AgAuAl2O4 (space group P-6m2)
functional: mBEEF
mean electron effective mass: 0.54 m_e